Computed values

monoclinic Ga₂O₃, interstitial Cl
functional: DD-RSH-CAM
shortest Cl–O separation, defect charge +3: 1.50 Å